crystal, space group, case, method, result
TiTaOs2, Fm-3m, -, r2SCAN, mass density 16.54 g/cm³; formation energy with respect to competing phases 33 meV/atom; cohesive energy per atom 7.79 eV per atom; density of states at the Fermi energy 0.72 per eV per atom
TiV2O4, Fd-3m, temperature: 300, "Boltzmann equation in PET-OMat, on a structure that the potential relaxed and DFT didn't", "average phonon linewidth-to-frequency ratio at 300 K from the Boltzmann transport equation with a machine-learned interatomic potential 0.74 %; relative coherence contribution to the lattice thermal conductivity at 300 K (BTE, machine-learned potential) 2.43 %; relative contribution of four-phonon processes to the scattering of heat-carrying modes at 300 K, from the Boltzmann transport equation with a machine-learned potential 3.9 %; MLIP-BTE mean free path Λ50 at 50% thermal conductivity accumulation at 300 K 60.9 nm"